Computed values

crystal	symmetry	theory	result
Li2AgAlF6	#146	r2SCAN with spin–orbit coupling	spin splitting ΔEVB 14 meV; α (VB spin splitting) 0.07 eV Å; energy separation of the spin-split conduction bands 0.00 meV
K2SeS2	Cmc21	r2SCAN+rVV10	average volume of potassium atoms by Bader partitioning 20.9 Å^3; average volume of selenium atoms by Bader partitioning 28.2 Å^3; average volume of sulfur atoms by Bader partitioning 32.7 Å^3
CsNaSeCl6	#149	r2SCAN+rVV10	electron effective mass m* 6.00 m0
Ti3VO8	#21	r2SCAN+U	effective DOS Nv (T = 300 K) 3.9e+20 cm^-3; energy separation to the next valence band of the same spin 1.58 eV; energy offset to the valence-band maximum of the other spin channel 1.34 eV